{"compound": "clean RuAl(110)", "system": "surface Ru atom (bonded to 6 Al and 4 Ru, and to Br of the adsorbate; 0.1 Å above the adsorbate-free surface's top heavy atom; one of 5 alike) beside reacted TiBr4 (split into Br3Ti (on Al and Ru) and Br (on Ru)), coverage = 1.00/nm2", "method": "RPBE ΔSCF on r2SCAN+rVV10 geometries", "remark": "its lab check passed, but had no case like this; other products may be lower", "Ru 3d5/2 chemical shift referenced to the substrate's own Ru 3d5/2 line [eV]": 0.03}